Calculated properties

[PET-OMat-S (machine-learned potential)] monoclinic WO3 in P21/c, -2% uniaxial strain along [100] (remark: doubtful): energy relative to the unstrained cell = 2.648 meV/atom, uniaxial stress, positive in tension = -2.905 GPa
[HISS] Pt2ZnGa2 in P-3m1: theoretical band gap = 0.00 eV
[HSE06 hybrid DFT] Ag3Mg2Sr in P6/mmm: volume = 23.4 Å³ per atom
[GGA-PBEsol] Sn3Si5 in R3m: volume = 25.1 Å³ per atom
[PBEsol0] BiCa4Te2Br in I4/mmm, at 0.5 GPa: volume = 30.9 Å³ per atom
[MACE-MPA-0 (machine-learned potential)] SnCu2Au2Sb in I4mm, -2% biaxial strain in the (001) plane (remark: without LO-TO splitting): top optical phonon = 156 cm⁻¹
[HSE06 hybrid DFT] CuCsCl2 in R-3m: theoretical band gap = 4.77 eV
[HSE06 hybrid DFT] GaAuYHg in F-43m: lowest optical phonon at the zone centre (negative if imaginary) = 81.28 cm⁻¹